Simulation summary

The (101̄2) face of Gd₂PdAl₃ (space group P6₃/mmc) was studied in DFT (r2SCAN), where its surface energy σ equals 1.39 J/m^2.

Within DFT (r2SCAN), the (0001) face of Pr₂Ir₃Al (space group P6₃/mmc) is found to have a surface energy σ of 1.62 J/m^2.

Within DFT (r2SCAN), the (101) face of LaNiAl₆ (space group P4/mmm) (spin-paired calculation) is found to have a surface energy σ of 1.32 J/m^2.

Within DFT (r2SCAN), the (20-1) surface of LiBaLuS3 (space group C2/m) is found to have a surface energy σ of 0.63 J/m^2.